DFT results

PET-OMAD-S (machine-learned potential) run on ordered Sr0.125Ca0.875 (#187) finished: formation energy = 0.01 eV/atom
LDA run on HfNbCN (#160) (remark: doubtful: it includes the strain energy of another functional's geometry) finished: formation energy = -1.32 eV/atom
PBE+D3(BJ) run on PtSTe (#186), two-dimensional crystal, 5 ML finished: cleavage energy = 0.97 J/m2
LDA run on SrAuSi3 (#107), (100) facet, 8.8 Å thick layer (remark: doubtful) finished: density of states within about 0.2 eV of the Fermi level = 0.283 states/eV per atom
LDA run on ordered Hf0.75Zr0.25Se2 (#10), P-on-Se substitution (P_Se) (site 2 of 4), 1/16 substitution (remark: doubtful: it includes the strain energy of another functional's geometry) finished: substitution energy = 1.72 eV
PBEsol run on YScN2 (#123), (110) facet, 9.4 Å thick layer finished: surface energy = 1.03 J/m2
PBE run on ilmenite-type ZnGeO3 finished: mean electronic relative permittivity = 4.494, long-wavelength refractive index (mean over directions) = 2.120, birefringence (extraordinary less ordinary index) = -0.043
PBEsol run on TiAu2 (I4/mmm), (001) surface, 4.2 Å film finished: density of states within about 0.2 eV of the Fermi level = 1.313 states/eV per atom, spin polarisation near the Fermi level = 7.30 %, largest spin moment on one atom = 0.299 μB